PET-MAD-S 1.6 (machine-learned potential) gives monoclinic Mg3Zn3S2Te3Se (space group No. 8) a bulk modulus of 49 GPa. PET-MAD-S 1.6+D3(BJ) (machine-learned potential) gives rhombohedral KTaF6 (potassium hexafluorotantalate) (space group No. 166) a bulk modulus of 26 GPa. SevenNet-0 (machine-learned potential) predicts that MgLaZnIn2 (space group I4mm) has a bulk modulus of 51 GPa. DFT (PBEsol) gives Ru5Ge (space group P2/m) (remark: doubtful: it relaxed to a cell whose proportions differ from the given one's by over 8%) a bulk modulus of 282 GPa. DFT (PBEsol) gives cubic potassium barium antimonide KBaSb (space group No. 216) a bulk modulus of 21 GPa. DFT (r2SCAN) predicts that monoclinic calcium indium bismuth antimonide CaIn4BiSb (space group No. 8) (remark: doubtful: it relaxed to a cell whose proportions differ from the given one's by over 8%) has a bulk modulus of 36 GPa. PET-MAD-S 1.6 (machine-learned potential) predicts that hexagonal V4C2AsSe (space group No. 187) has a bulk modulus of 182 GPa. PET-OMAD-S (machine-learned potential) predicts that orthorhombic Sn2GeSi (space group No. 24) has a bulk modulus of 54 GPa. hybrid DFT (HSE06) predicts that NbWMo3 (space group Cmcm) has a bulk modulus of 277 GPa. DFT (PBEsol) predicts that triclinic CuAgGa2Se2Te2 (space group No. 1) has a bulk modulus of 58 GPa. SevenNet-0 (machine-learned potential) predicts that hexagonal silver copper silicide AgCuSi (space group No. 187) (remark: doubtful: it relaxed to a cell whose proportions differ from the given one's by over 8%) has a bulk modulus of 104 GPa. DFT (PBEsol) gives tetragonal Al5P4Sb (space group No. 82) a bulk modulus of 79 GPa. DFT (PBEsol) gives monoclinic indium gallium aluminum antimonide InGaAl2Sb4 (space group No. 8) a bulk modulus of 50 GPa. PET-MAD-S 1.6 (machine-learned potential) gives orthorhombic Pb3SiGe4 (space group No. 25) a bulk modulus of 49 GPa. SevenNet-0 (machine-learned potential) gives tetragonal praseodymium nickel silicide PrNiSi (space group No. 129) a bulk modulus of 48 GPa. DFT (PBEsol) gives orthorhombic GaBAsSb (space group No. 25) a bulk modulus of 81 GPa.